First-principles data

Ga₂In₂P₃As in R3m, #160, Hᵢ⁰ defect, supercell of 48 atoms by r2SCAN+rVV10 (remark: doubtful) -> net μ_spin per cell 0.500 Bohr magnetons, largest atomic spin magnetic moment 0.030 Bohr magnetons
AlPt₂Hf₂Sb (110) surface in I4̄2d, #122, 6.6 Å thick film by PBEsol -> surface energy γ 1.94 J/m2